First-principles data

Crystal & Symmetry & Functional & Voigt–Reuss–Hill shear modulus [GPa] & VRH-averaged elastic modulus E [GPa] & C11 [GPa] & C12 [GPa] & C13 [GPa] & C33 [GPa] \\
\hline
Ti2NbN3 & P-3m1 & SevenNet-l3i5 (machine-learned potential) & 116.0 & 306.2 & 423.4 & 196.6 & 223.0 & 415.0 \\